Computed values

- HoPO4 [I41/amd], (110) surface, ending in 2 O over HoP, from the bulk band edges: r2SCAN (remark: 4f levels left out) ionization potential 8.25 eV